- Al$_{4}$W$_{3}$Ge$_{2}$ [C2]: r2SCAN mean atomic volume 15 Å³/atom
- BaTl$_{3}$Br$_{5}$ [P2$_{1}$2$_{1}$2$_{1}$], gap: HSE06: the Bethe-Salpeter equation (on r2SCAN's bands) BSE-calculated electron–hole binding energy of the lowest-lying spin-singlet exciton 0.498 eV, energy offset ΔE of the lowest optically bright exciton from the lowest singlet state 21 meV, splitting between the lowest singlet and the first non-dark singlet 21 meV, total oscillator strength f$_{tot}$ of the first bright exciton 0.33 per nm³, oscillator strength of the first bright exciton along its strongest polarization direction 1.0 per nm³, singlet–triplet exchange splitting of the lowest exciton 186.7 meV
- La2MnInO6 [P21/c]: r2SCAN+U+rVV10 (remark: the magnetic order is undecided) net magnetic moment μ 0.4 μB/atom
- Ti4Nb2Te6Se3 [Cm]: r2SCAN+D4 maximum on-site magnetic moment 0.52 μB, magnetization 0.11 T, abs(P(E$_{F}$)) 11 %, energy by which FM order is favored over the best competing order 0.0 meV per magnetic atom
- Ba$_{2}$TlSbO$_{6}$ [C2/m]: HSE06 calculated minimum direct energy gap 1.49 eV
- MoO$_{4}$H$_{3}$ [P1]: r2SCAN+D4 mean atomic volume 10 Å³/atom
- Pb3(AsO4)2 [C2]: PBE net magnetic moment μ 0.0 μB/atom
- Sr$_{2}$Cs$_{3}$H$_{7}$ [I4/mmm]: HSEsol calculated bandgap 3.6 eV
- Fe$_{2}$BaNaO$_{6}$ [P4/mmm], compare: mixture: RPBE RPBE equilibrium volume 11.84 Å³/atom, ΔE$_{f}$ (RPBE) -1.359 eV atom⁻¹, largest atomic magnetic moment calculated with the RPBE functional 2.69 μB
- Mn$_{2}$K$_{3}$P$_{2}$F [Imm2]: r2SCAN formation enthalpy -1.2 eV atom⁻¹
- LaLuSe2 [R-3m]: r2SCAN bulk modulus 79 GPa
- InMgKAs$_{2}$ [I$\bar{4}$m2], element: K: PBEsol, harmonic softest optical mode frequency at q = 0 in GGA-PBEsol (negative if unstable) 62 cm-1, ω$_{max}$(Γ) (PBEsol, no NAC) 263 cm-1, min ω$_{ph}$(q) over cell-doubling q (PBEsol, < 0 if imaginary) 16 cm-1, most negative phonon frequency (PBEsol, 0 if no imaginary modes) 0 cm-1, highest phonon frequency calculated with PBEsol 288 cm-1, mean vibrational frequency calculated with the PBEsol functional 136 cm-1